{"formula": "InGaZnO4 (amorphous, low density, 5.53 g/cm³)", "case": "O atom (neighbours Ga at 1.85 Å (which has 5 O), Ga at 1.87 Å (4 O), In at 2.19 Å (5 O)), defect-free, quenched sample 5, 1 eV broadening, energy scale calibrated to ZnO's measured peak", "xc": "LAK with a full core hole on r²SCAN geometries", "remark": "such values missed their lab check; a learned potential made the glass", "onset of the O K-edge absorption (where the cross-section reaches 0.25 Mb) [eV]": 531.88, "centroid of the O K-edge absorption (over 528 to 548 eV) [eV]": 538.88, "peak energy of the O K-edge absorption (1st of 4 peaks) [eV]": 534.1, "peak energy of the O K-edge absorption (2nd of 4 peaks) [eV]": 537.2, "peak energy of the O K-edge absorption (3rd of 4 peaks) [eV]": 541.8, "peak energy of the O K-edge absorption (4th of 4 peaks) [eV]": 544.7}